Calculated properties

crystal  symmetry  case  functional  remark  result
bare Mo(110) surface  -  band of the skeletal bend at Si bonded to three F and Mo (mixed with the Mo-F stretch of F bonded to Mo and Si; the higher in wavenumber of 2 such; one mode per cell) at the reacting site before the step F* + SiF3* → SiF4 (earlier: SiF4 dissociates at its bond to F), in-plane cell area of 1.1 nm²  PBEsol  such values missed their lab check in r2SCAN+rVV10  harmonic wavenumber 421 cm-1
monoclinic hafnia  P2₁/c, no. 14  sulfur dopant on an oxygen site paired with a zirconium dopant on a hafnium site, q = +1, S = 1/2, 3-fold coordinated O site with a mean Hf–O distance of 2.08 Å, approximate C1 symmetry  DD-PBE0 on HSE06 geometries  this charge is never the stable one  net spin on all the Hf atoms 0.00 electrons; net spin on all the O atoms 0.43 electrons; net spin on all the S atoms 0.54 electrons; net spin on all the Zr atoms 0.02 electrons
amorphous InGaZnO4  -  O vacancy with one H 3.5 Å away (charge 0; as H on metal; the missing O was bonded to 1 In, 1 Ga and 2 Zn; the metals nearest to the vacant site are Zn at 1.6 Å, Ga at 2.1 Å, Zn at 2.2 Å, Zn at 2.2 Å and Zn at 3.6 Å)  r²SCAN  not checked against measurements; a learned potential made the glass; this form is never the stable one in HSE06  standard deviation of the whole ESR pattern from In, Ga and H hyperfine splittings 9.8 mT; standard deviation of the whole ESR pattern from In, Ga and H hyperfine splittings (without the nucleus that adds most) 5.5 mT; participation ratio of the spin (as a share of a cell of about 170 atoms) 0.086
clean germanium (001) surface with a 2×1 reconstruction  -  reaction Si2H6(g) → Si2H5* + H* (dissociative adsorption; Si2H5 goes to the Ge atom and H to the B atom) at the two atoms of one dimer (bare Ge and bare B), A = 2.56 nm² per surface cell  HSE06-D3(BJ)//r²SCAN+rVV10  r2SCAN+rVV10 missed its lab check on barriers; a barrierless path may exist; one fragment hasn't reached its own site; other bonds change too  reverse barrier 0.49 eV
amorphous In-Ga oxide (In:Ga = 1:5)  -  O atom (bonded to 3 Ga; 2.29 Å from the defect) at an O vacancy (charge 0; the missing O was bonded to 3 Ga; nearest metals Ga at 1.4 Å, Ga at 1.7 Å, Ga at 2.8 Å, Ga at 3.1 Å and Ga at 3.3 Å)  HSE06 on r²SCAN geometries  such values missed their lab check; a learned potential made the glass; includes a lasting rearrangement of the glass  quadrupole coupling C_Q of ¹⁷O 4.71 MHz
wurtzite GaN  P63mc  As on N's site next to Mn on Ga's site, charge +2, spin 1, about C3v symmetry, nucleus: As with 1 Mn at 2.23 Å and 3 Ga at 2.32 Å, part of the defect, 2.23 Å from the atom with the most spin  HSE06  the isotropic part lacks core polarization; in a test radical the isotropic part was over 25% off the all-electron value  isotropic ⁷⁵As hyperfine coupling a -18.4 MHz; axial ⁷⁵As hyperfine coupling b (A∥ = a + 2b) -28.3 MHz
4H-SiC  P63mc  interstitial Ru, 4H polytype, charge +1, spin 1/2, about Cs symmetry, nucleus: C with 4 Si at 1.86 to 1.98 Å and 1 Ru at 2.35 Å, 2.35 Å from the atom with the most spin  PBEsol on HSE06 geometries  -  net spin on the atom (in its Voronoi cell) 0.062 electrons
ordered Hf₀.₅Zr₀.₅O₂  Pc, no. 7  antimony dopant on a hafnium site, total spin moment of 0 μB in the +1 charge state and 1 μB in the 0 charge state  r²SCAN + one-dimensional multiphonon theory with HSE06 coupling  one charge is never the lowest (negative U); the host also self-traps holes; such values missed their lab check badly, and real capture can be far faster  direct multiphonon capture cross-section at 300 K (hole capture at charge 0) 5.5e-22 cm²